First-principles data

Within r²SCAN+rVV10, HfO2:(Mg,Mo) in the polar Pca2₁ phase, on 3.12% and 3.12% of cation sites respectively (stress-free, Hf30MgMoO64 SQS supercell, one configuration) is found to have an effective coordination number of O of 3.4 and a mean bond length of O of 2.119 Å. polar orthorhombic (Pca21) Hf0.5Zr0.5O2 with Sr on 6.25% of the cation sites and compensating vacancies on 3.12% of the O sites ((001) film at +2% biaxial strain, one quasi-random Hf15Zr15Sr2O62 cell) was studied in r²SCAN+rVV10, where its effective coordination number of O equals 3.2 and its mean bond length of O equals 2.145 Å. the nonpolar Pbcn phase of Hf0.5Zr0.5O2 with 6.25% cation-site La and 3.12% anion-site H substitution (stress-free, Hf15Zr15La2O62H2 SQS supercell, one configuration) was studied in r²SCAN+rVV10, where its effective coordination number of O equals 2.8, its mean bond length of O equals 2.093 Å, its effective coordination number of H equals 2.8 and its mean bond length of H equals 2.125 Å.